Simulation summary

According to DFT-r2SCAN, the (010) face of BiMnO3 (Pnma) (terminated by BiO over O) has a work function of 2.87 eV.
According to DFT-r2SCAN, the (01-12) surface of Sc4PdPt2 (R-3m) (ending in half a plane of Pd over 2 Sc) has a work function of 3.14 eV.